First-principles data

amorphous HfO2 with 6.7 OH per nm², reaction [C4H9S]* + Hf(OtBu)4 → OtBu* + [C4H9S]Hf(OtBu)3 (Hf(OtBu)4 = tetrakis(tert-butoxo)hafnium) at a full inhibitor layer of butanethiol (bound by BuSH + OH* → C4H9S* + H2O; 3.3 per nm²), 1.19 nm² cell by HSE06-D3(BJ)//r2SCAN+rVV10 (remark: not checked against measurements; one patch of a glass that a learned potential made; the separated products may be too high) -> overall reaction energy, separated reactants to separated products 0.44 eV
Ca-doped InGaZnO4 (R3m, 6.25% of Zn sites, 7.7×10²⁰ cm⁻³), Ga/Zn layer-ordered crystal, periodic neutral dopants, pristine r2SCAN cell, no SOC by LAK on r2SCAN geometries (remark: not checked against measurements) -> impurity scattering potential for electrons (rms matrix element times cell volume) at q = 0.60 Å⁻¹ and 1.09 eV from the conduction band edge 24 eV Å³